| Formula | Symmetry | Theory | Energy relative to the composition-weighted average of MgS and MgSe in their Fm-3m forms [meV atom⁻¹] |
|---|---|---|---|
| ordered MgSe0.625S0.375 | #139 | r²SCAN+rVV10 | 18.24 |